When an α-quartz SiO2(0001) slab (5.4 Å thin film) is calculated with HSE06@PBE, the ionisation energy is 9.63 eV. In the lab, SiO2 (amorphous) shows an ionisation energy of 9.4 eV. We ran MEAM (force field) on a delta-TiN(001) slab (10.5 Å thin film) and found that its surface energy is 1.77 J m⁻². We ran MACE-MPA-0 (machine-learned potential) on an In3PAsSb(11-20) slab (P3m1) (6.5 Å thin film) and found that its surface energy is 0.43 J m⁻². When a neutral niobium-on-tantalum antisite defect in TaNb4N5 (P-6m2) (40-atom supercell) is calculated with DFT-PBE, the density of states N(E) averaged over approximately EF ± 0.4 eV is 0.115 states/eV per atom. We ran PBEsol+D3 on InGaS2 (R3m) and found that its hole effective mass (harmonic mean over directions) is 0.271 m_e. When a Ga2AlAsSb2(11-20) slab (P3m1) (8.5 Å thin film) is calculated with SCAN (remark: doubtful: it includes the strain energy of another functional's geometry), the surface energy is 0.59 J m⁻². We ran DFT (LDA) on Hf2Zr4CN5 (C2/m) (remark: doubtful: it includes the strain energy of another functional's geometry) and found that its formation energy is -2.00 eV atom⁻¹. We ran PET-OMat-S+D3(BJ) (machine-learned potential) on phosphorus at the selenium position (4-fold site) in K3SbSe4 (R3c) (on 1 of 16 sublattice sites) and found that its ΔE_sub is 2.36 eV. We ran DFT-PBE on Hg2MgSeTe2 (I-4m2) and found that its cell length a is 4.598 Å, its unit-cell parameter c is 19.25 Å, its volumetric mass density is 6.199 g/cm^3, its average nearest-neighbor distance is 2.777 Å and its shortest nearest-neighbor distance is 2.747 Å. We ran HSE06@PBE on a MgS(10-10) slab (P63mc) (7.0 Å thin film) and found that its ionisation energy is 7.38 eV. When a neutral hafnium monovacancy in HfNbCN (R3m) (28-atom supercell, referenced to the pure elements) is calculated with DFT-PBE, the ΔEf is 3.82 eV. We ran SevenNet-0 (machine-learned potential) on a neutral gallium-on-titanium antisite defect in TiGa3 (Pm-3m) (supercell of 32 atoms, under gallium-rich conditions) and found that its ΔEf is 0.83 eV. We ran DFT (LDA) on a film, in (0001) orientation, of Cu (thickness ~14 Å, Ag replacing the outermost Cu atoms) and found that its density of states N(E) averaged over approximately EF ± 0.2 eV is 0.282 states/eV per atom. When the (10-11) surface of LaAu2 (P6/mmm) (8.1 Å film) is calculated with DFT-PBEsol, the density of states N(E) averaged over approximately EF ± 0.2 eV is 0.750 states/eV per atom. We ran PBEsol+D3 on an InAl2BP4(11-20) slab (P3m1) (9.4 Å thin film) and found that its electron affinity χ is 4.10 eV. When a Pb5S3Se2(11-20) slab (R-3m) (8.5 Å thin film) is calculated with DFT (LDA), the ionisation energy is 4.81 eV. When the (110) surface of HfGeTe4 (Cmc21) (3.8 Å film) is calculated with PBE0@PBE, the electron affinity χ is 3.11 eV. We ran DFT-PBEsol on a fluorite-type NiSi2(111) slab (6.2 Å thin film) and found that its surface energy is 1.26 J m⁻². When a chalcopyrite LiInSe2(110) slab (I-42d) (6.3 Å thin film) is calculated with MACE-MPA-0 (machine-learned potential), the surface energy is 0.41 J m⁻². We ran optB88-vdW on a sheet of Hf2ZrS6 (R-3) (1 layer) and found that its electron affinity χ is 5.50 eV. We ran optB88-vdW on the (110) surface of NbAs (I41md) (7.3 Å film) and found that its E_vac − EF is 4.09 eV. We ran optB88-vdW on an atomically thin sheet of SnSSe (P2/m) (number of layers: 3) and found that its electron affinity χ is 5.57 eV. When the (10-11) surface of rhombohedral Sb (R-3m) (14.4 Å film) is calculated with PBE+D3(BJ), the density of states N(E) averaged over approximately EF ± 0.2 eV is 0.136 states/eV per atom. We ran SevenNet-l3i5 (machine-learned potential) on a rh-In2O3(0001) slab (4.9 Å thin film) and found that its surface energy is 1.04 J m⁻².